r²SCAN+rVV10 predicts that the reaction O-H* + Ni(EtCp)2 → O-Ni(EtCp)* + EtCpH (first ligand exchange) on low-cristobalite SiO<sub>2</sub>(101) with 4.9 single silanol groups per square nanometre (1.63 nm² cell) (remark: this method missed its lab check on barriers; a higher saddle may lie on the way) has an activation barrier (from the adsorbed state) of 0.89 eV, a transition-state energy (relative to the separated reactants) of 0.05 eV, a reverse barrier (from the adsorbed products) of 0.50 eV and an overall barrier (largest rise from any state to a later one, desorption included) of 1.17 eV.